Calculated properties

According to r2SCAN+rVV10, the reaction [C6H4N3]* + HfCp(NMe2)3 → NMe2* + [C6H4N3]Hf(C5H5)(NMe2)2* (HfCp(NMe2)3 = (cyclopentadienyl)tris(dimethylamido)hafnium) at a full inhibitor layer of benzotriazole (bound by benzotriazole + OH* → C6H4N3* + H2O; 4.2 per nm²) on amorphous HfO2 with 6.7 OH per nm² (1.19 nm² cell) (remark: not checked against measurements; a higher saddle may lie on the way; from a constrained structure, not a true saddle; one patch of a glass that a learned potential made) has an apparent activation energy relative to the separated reactants of 1.89 eV and a barrier height measured from the adsorbed state of 2.84 eV.